Calculated properties

We ran HSE06 + spin-orbit coupling on holes in Ba2SrAl2As4 (C2/m) and found that its highest power factor over relaxation time (300 K) is 9.4 ×10¹⁰ W/(m K² s), its highest power factor over relaxation time (600 K) is 23 ×10¹⁰ W/(m K² s) and its highest power factor over relaxation time (900 K) is 34 ×10¹⁰ W/(m K² s).